SrSn2Ge2 in P-3m1; PBEsol; formation enthalpy: -0.30 eV/atom
VAu in P4/nmm; r2SCAN (remark: doubtful); mean atomic volume: 15.5 Å³ per atom
InScO3 in P63/mmc; PBEsol; Hill shear modulus: 60.85 GPa; polycrystalline Young's modulus (Hill): 162.6 GPa; C11: 265.1 GPa; C12: 171.8 GPa; C13: 93.92 GPa
La3AuIn2 in P4/mmm; PBEsol; mean atomic volume: 28.1 Å³ per atom
HfCo2Au in P4/mmm; MS-B86bl; magnetization M: 0.23 μB/atom
Ca5S4Se in C2/m; HSE06 (remark: doubtful); conduction-band effective mass: 0.40 mₑ
zinc-blende indium antimonide in F-43m, at 1 GPa; r2SCAN; mean κ_lat (T = 300 K): 16.92 W/m·K; directionally averaged lattice thermal conductivity at 300 K without isotope scattering: 17.05 W/m·K; vs observed: InSb (F-43m): thermal conductivity 18 W/(m K) (1e+17 carriers per cm³, 273 K, n-type)
ZrNi2 in Fd-3m; HSE12s; average DOS within approximately ±0.2 eV of the Fermi level: 0.607 states/eV per atom
BaAlGaSiSe6 in P1; r2SCAN; highest Gamma-point phonon wavenumber of the calculated cell: 437.2 cm⁻¹; alloy formation enthalpy from the P1 parent compounds BaGa2SiSe6 and BaAl2SiSe6: 1.163 meV atom⁻¹
magnesium sesquicarbide in C2/m, +3.6% uniaxial deformation along [001]; HSE06; longest C bond length in the first coordination shell: 1.321 Å; mean strain normal to the load axis: -1.170 %
rock-salt hafnium carbide, +1% equibiaxial strain in (111); PBEsol (remark: without LO-TO splitting); top zone-centre optical mode: 442 cm⁻¹
La2Al3Sn in Pmm2; r2SCAN+D3(BJ); formation enthalpy: -0.62 eV/atom
BeZn3S2Se2 in Pm; PBEsol; static k value: 9.2
Ta6IrPd in I4/mmm; r2SCAN; theoretical VBM–CBM gap: 0.00 eV
LaPtAs in P63/mmc; PBEsol (remark: doubtful); average DOS within approximately ±0.2 eV of the Fermi level: 0.337 states/eV per atom
Bi2AsSeS in C2/m; LDA; mean atomic volume: 25.5 Å³ per atom